Simulation summary

Within rev-vdW-DF2, Al(N(CH3)2)2(EtCp) adsorbed on Al/Ru-terminated RuAl(110) (remark: this method missed its lab check on binding energies; an adsorbate's ring lies on the surface, and has nearly left its metal) is found to have a harmonic-oscillator adsorption free energy at 10 Pa, 200 °C of -2.39 eV, a harmonic-oscillator adsorption free energy at 10 Pa, 300 °C of -2.00 eV and a harmonic-oscillator adsorption free energy at 10 Pa, 400 °C of -1.62 eV.
Within RPBE//rev-vdW-DF2, CHCOH adsorbed on Al/Cu-terminated η2-CuAl (001) (b < c < a axis convention) (remark: the same calculation in rev-vdW-DF2 missed its lab check on binding energies) is found to have a harmonic-oscillator adsorption free energy at 10 Pa, 200 °C of -0.72 eV, a harmonic-oscillator adsorption free energy at 10 Pa, 300 °C of -0.45 eV and a harmonic-oscillator adsorption free energy at 10 Pa, 400 °C of -0.18 eV.